DFT results

- Tl3AgMn2Cl9 [P-3m1]: r2SCAN+U+rVV10 Mn–Cl nearest-neighbor distance 2.43 Å, Ag–Cl nearest-neighbor distance 2.58 Å, Tl–Cl nearest-neighbor distance 3.47 Å
- Y6BiSb2Te3 [C2/m]: r2SCAN+rVV10 Y–Sb nearest-neighbor distance 3.03 Å, Y–Bi nearest-neighbor distance 3.09 Å, Y–Te nearest-neighbor distance 3.10 Å
- KBi3O4Br2 [Amm2]: DFT (r2SCAN) Bi–O nearest-neighbor distance 2.20 Å, K–O nearest-neighbor distance 2.69 Å, K–Br nearest-neighbor distance 3.28 Å
- Cd5(AsO4)3Cl [P63/m]: DFT (r2SCAN) As–O nearest-neighbor distance 1.67 Å, Cd–O nearest-neighbor distance 2.23 Å, Cd–Cl nearest-neighbor distance 2.62 Å
- double perovskite Sr2FeIrO6 [C2/m]: r2SCAN+U Ir–O nearest-neighbor distance 1.96 Å, Fe–O nearest-neighbor distance 2.00 Å, Sr–O nearest-neighbor distance 2.55 Å
- UTa3O10 [Fddd]: r2SCAN+U Ta–O nearest-neighbor distance 1.85 Å, U–O nearest-neighbor distance 1.88 Å
- Sr3Mg2Zn7 [R-3m]: DFT (r2SCAN) nearest-neighbour Zn–Zn distance 2.77 Å, Mg–Zn nearest-neighbor distance 2.81 Å, Sr–Zn nearest-neighbor distance 3.28 Å, Sr–Mg nearest-neighbor distance 3.35 Å
- LiHf2VF11 [C2/m]: r2SCAN+U Li–F nearest-neighbor distance 1.91 Å, Hf–F nearest-neighbor distance 1.97 Å, V–F nearest-neighbor distance 2.06 Å